Calculated properties

Calculations on the reaction [C4H10O3Si]H* + RuO4 → [C4H10O3Si]RuO3(OH)* at a full inhibitor layer of butyltrihydroxysilane (bound by Si(nBu)(OH)3 → SiC4H11O3* + H*; 2.8 per nm²), less one molecule per cell, on amorphous SiO2 with a methylated surface, used as a model of SiOCH, having 2.8 Si-CH3 and 1.4 OH per square nanometer (in-plane cell area 1.45 nm², pressure of the gas 10 Pa) with transition-state theory on optB88-vdW//r²SCAN+rVV10 (remark: not checked against measurements; an unconfirmed saddle; one patch of a glass that a learned potential made; the slab may have a lower form; with estimated vibrations) yield a common logarithm of the forward reaction rate coefficient (per second, from the adsorbed state) at 250 °C of -0.9.